DFT results

Formula, Symmetry, System, Theory, Result
F8Na3Ta, "C2/c, no. 15", "+2% equibiaxial strain in (100), other strain components zero", evGW0@r²SCAN, calculated E_g (direct) 10.06 eV
BrIN2Ti2, "Pmm2, no. 25", -, PBEsol, calculated band-gap energy 0.00 eV
CsLaS2, "R-3m, no. 166", "+1.6% equibiaxial strain in (11-20), other strain components zero", PET-OMat-S (machine-learned potential), energy difference ΔE with respect to the unstrained lattice 4.358 meV per atom; mean in-plane stress (negative in compression) 1.258 GPa
Fe7InN2, "P4/mmm, no. 123", -, N12-SX, maximum site-projected spin moment 3.087 μB